Computed values

| crystal | symmetry | functional | remark | formation energy [eV per atom] |
|---|---|---|---|---|
| In3Ga5P6As2 | R3m | DFT (r2SCAN) | doubtful: it includes the strain energy of another functional's geometry | -0.4 |